First-principles data

α-cristobalite SiO₂(101) with a surface Si-H density of 4.9 nm⁻², bis(cyclopentadienyl)ruthenium adsorbed, 1.63 nm² supercell; r2SCAN+rVV10 (remark: not checked against measurements); molecular adsorption energy (negative if bound): -0.48 eV